crystal	symmetry	system	functional	remark	result
FePdP	P4/nmm	(100) face, 10.8 Å thick	r2SCAN+rVV10	-	WF 4.95 eV
Sn2Ge3Se2Te3	R3m	-	r²SCAN	-	ΔEf -0.16 eV per atom
In2S2Te	I41md	Br substituting for S, 1 in 12	r²SCAN	-	calculated widest gap in the density of states around EF 1.301 eV; calculated HOMO-LUMO gap 0.000 eV
LuPb2	I4/mmm	(101) surface, 10.9 Å film	PET-MAD-S 1.6 (machine-learned potential)	-	surface energy per unit area 0.61 J/m²
Rh2NiGa3	P4/mmm	Al_Ga (14-fold site), 1/12 substitution	r²SCAN	-	electronic density of states near the Fermi level (within about 0.4 eV) 0.420 states/eV per atom
D019 trinickel aluminide	-	(0001) face, 8.1 Å thick	LDA	-	magnetic moment 0.16 μB/atom
Mg2Y3	P4/mmm	-	MEAM (force field)	-	compression modulus 45 GPa
ScZnIn	P-62m	-	PBEsol	-	elastic stiffness constant C33 93.97 GPa; elastic stiffness constant C44 55.16 GPa; isotropic Poisson ratio (VRH) 0.279; polycrystalline P-wave velocity 4.549 km/s; polycrystalline transverse sound velocity 2.519 km/s; elastic Debye temperature θD 312.2 K
rhombohedral perovskite potassium metaniobate	-	Si_O, 1/21 substitution	r²SCAN	doubtful	maximum site-projected spin moment 0.733 μB
Au7CuAl2	I4/mmm	(100) face, 4.1 Å thick	PBEsol	-	electronic density of states near the Fermi level (within about 0.2 eV) 0.363 states/eV per atom
WMoS3Se	C2/m	2D slab, 1 monolayer	SCAN+rVV10	doubtful	ionization potential 5.68 eV
Ag2GeS3	P21/c	(010) face, 9.7 Å thick	LDA	-	conduction band minimum below the vacuum level 4.45 eV
Fe3Si	P63/mmc	(0001) surface, 8.1 Å film	r²SCAN	doubtful	WF 4.84 eV
IrIn3	Cmcm	(001) surface, 8.7 Å film	r2SCAN+D3(BJ)-ATM	-	electronic density of states near the Fermi level (within about 0.2 eV) 0.452 states/eV per atom
Mg3Zn2In	P4/mmm	(110) surface, 6.9 Å film	PBEsol+D3	doubtful	electronic density of states near the Fermi level (within about 0.2 eV) 0.346 states/eV per atom
HfTaNb2S8	-	2D slab	r²SCAN	-	WF 5.63 eV
1T'-TaTe2	C2/m	Bi substituting for Te (site 3 of 3), 1 in 18	rVV10	-	energy of substitution 1.17 eV
Ti5Pd	P4/mmm	neutral Ti interstitial, 24-atom cell, Ti-rich	r2SCAN+SOC	doubtful: it includes the strain energy of another functional's geometry	formation energy 2.94 eV
Mn2CoAl2B2	Cmmm	-	PET-OMat-S (machine-learned potential)	-	compression modulus 198 GPa
Zr4NbN4	I4/m	-	HSE06	doubtful: it includes the strain energy of another functional's geometry	ΔEf -1.62 eV per atom
Cd2HgS3	P1	Cu_Cd (site 2 of 3), 1/12 substitution	r²SCAN	-	energy of substitution 1.67 eV
Hf3TaRu2	P4/mmm	-	vdW-DF2	-	electronic density of states near the Fermi level (within about 0.4 eV) 0.638 states/eV per atom
chalcopyrite ZnSnP2	I-42d	Re substituting for Zn, 1 in 8	r²SCAN	doubtful: the moment doesn't fit the electron count, so bands are partly filled on this k-mesh	net spin magnetisation per cell 0.852 μB; maximum site-projected spin moment 0.201 μB
HfTiN	C2/m	neutral Ti_Hf, vs. pure elements, 36 atoms/cell	r²SCAN	-	formation energy 0.01 eV
SrCaGe	P4/nmm	Y substituting for Ca, 1 in 8	optB88-vdW	doubtful: the moment doesn't fit the electron count, so bands are partly filled on this k-mesh	net spin magnetisation per cell 0.777 μB; maximum site-projected spin moment 0.088 μB
KAuS3	C2/c	-	HSE06	-	unit-cell edge length a 6.459 Å; cell length b 12.43 Å; unit cell dimension c 7.520 Å; density ρ 3.699 g cm⁻³; average distance from each atom to its closest neighbor 2.351 Å; conventional unit-cell parameter β 98.85 degrees
Pd5Ni7	C2/m	(100) face, 11.7 Å thick	PBEsol	-	surface energy per unit area 1.98 J/m²
Rb2SiH5F	I4mm	(100) face, 5.7 Å thick	HSEsol	-	ionization potential 4.85 eV
Ta8Co	I4/mmm	(110) face, 20.3 Å thick	PET-OMat-S (machine-learned potential)	-	surface energy per unit area 2.44 J/m²
Rh7Ni	Immm	-	r²SCAN	-	magnetic moment 0.40 μB/atom
famatinite Cu3SbS4	I-42m	Zn substituting for Cu (site 2 of 2), 1 in 12	LDA	-	electronic density of states near the Fermi level (within about 0.4 eV) 0.319 states/eV per atom
Ga3N2P	P31m	(10-10) surface, 15.3 Å film	r²SCAN	-	conduction band minimum below the vacuum level 4.42 eV